First-principles data

r²SCAN+rVV10 predicts that trigonal WMoSe3Te (P3m1) (remark: doubtful: it includes the strain energy of another functional's geometry) has a ΔE_f of -0.53 eV per atom.
GGA-PBE gives rhombohedral Eu2TeSe (R-3m) a ΔE_f of -1.86 eV per atom.
GGA-PBE predicts that rhombohedral TlCu3O2 (R-3m) has a ΔE_f of -0.39 eV per atom.
SevenNet-l3i5 (machine-learned potential) gives trigonal HfTiVN3 (P3m1) a ΔE_f of -1.48 eV per atom.
GGA-PBE gives tetragonal Sr2HfSnO6 (P4/mmm) (initial space group P4mm) (remark: doubtful: it includes the strain energy of another functional's geometry) a ΔE_f of -2.74 eV per atom.
PET-OMat-S (machine-learned potential) gives ScAl2B2N5 (R3m) a ΔE_f of -0.94 eV per atom.
GGA-PBEsol gives rocksalt CdTe a ΔE_f of -0.25 eV per atom. In the lab, CdTe (F-43m) shows a formation enthalpy of -92.5 kJ/mol, or -0.479 eV/atom (single crystal, 298 K).
r²SCAN gives monoclinic W3TiS4Te4 (Pm) (remark: doubtful: it includes the strain energy of another functional's geometry) a ΔE_f of -0.54 eV per atom.
PET-OMat-S (machine-learned potential) predicts that tetragonal Mn2Co5Pt (P4/mmm) has a ΔE_f of 0.04 eV per atom.
GGA-PBE gives orthorhombic HfZrTi2N4 (Pmm2) (remark: doubtful: it includes the strain energy of another functional's geometry) a ΔE_f of -1.62 eV per atom.
PW91 gives tetragonal RbFe2Bi2 (I4/mmm) (FM ordering) (remark: doubtful: it includes the strain energy of another functional's geometry) a ΔE_f of 0.18 eV per atom.
PBEsol+D3 gives trigonal In2SeS (P3m1) (remark: doubtful: it includes the strain energy of another functional's geometry) a ΔE_f of -0.54 eV per atom.
GGA-PBE predicts that orthorhombic TiZr2O6 (Immm) has a ΔE_f of -3.12 eV per atom.
rVV10 predicts that trigonal NbWAl10 (P312) (remark: doubtful: it includes the strain energy of another functional's geometry) has a ΔE_f of -0.19 eV per atom.
LDA predicts that orthorhombic GaB2Sb2P (Amm2) (remark: doubtful: it includes the strain energy of another functional's geometry) has a ΔE_f of 0.69 eV per atom.
GGA-PBE gives tetragonal AlBP2 (P-4m2) a ΔE_f of -0.27 eV per atom.
LDA gives hexagonal WMoS4 (P-6m2) (remark: doubtful: it includes the strain energy of another functional's geometry) a ΔE_f of -1.05 eV per atom.
PBEsol+D3(BJ) predicts that monoclinic TlGaSeTe (Cm) (remark: doubtful: it includes the strain energy of another functional's geometry) has a ΔE_f of -0.19 eV per atom.
r²SCAN predicts that hexagonal Ir2GaBi (P-6m2) (remark: doubtful: it includes the strain energy of another functional's geometry) has a ΔE_f of -0.05 eV per atom.
GGA-PBE gives tetragonal TaSbO5 (I4mm) (remark: doubtful: it includes the strain energy of another functional's geometry) a ΔE_f of -1.83 eV per atom.
LDA gives tetragonal Ba3RuTi2O9 (P4/mmm) (remark: doubtful: it includes the strain energy of another functional's geometry) a ΔE_f of -3.05 eV per atom.
revPBE predicts that beta-Sn3N4 (P63/m) has a ΔE_f of 0.42 eV per atom.
PET-OMAD-S (machine-learned potential) predicts that orthorhombic Pd2InBi (Pmn2_1) has a ΔE_f of -0.41 eV per atom.
PET-OMAD-S (machine-learned potential) predicts that trigonal Cs2PtC2 (P-3m1) has a ΔE_f of -0.05 eV per atom.
GGA-PBE gives tetragonal Ge4C (I-4m2) a ΔE_f of 0.43 eV per atom.
SCAN gives TaNbN (P4/nmm) (remark: doubtful: it includes the strain energy of another functional's geometry) a ΔE_f of -0.76 eV per atom.
r²SCAN gives CaYAsS (P4/mmm) a ΔE_f of -2.10 eV per atom.
PET-OMat-S (machine-learned potential) gives hexagonal NbWS2Se2 (P-6m2) (remark: doubtful: it includes the strain energy of another functional's geometry) a ΔE_f of -0.75 eV per atom.
rev-vdW-DF2 gives tetragonal SnGeSe2 (P4/nmm) a ΔE_f of -0.17 eV per atom.
PET-OMat-S (machine-learned potential) predicts that monoclinic GaAl2PAs2 (Cm) has a ΔE_f of -0.47 eV per atom.
GGA-PBE gives monoclinic PbGeI4 (C2/m) a ΔE_f of -0.43 eV per atom.
SevenNet-0 (machine-learned potential) predicts that Ba3O2S (I4/mmm) has a ΔE_f of -2.29 eV per atom.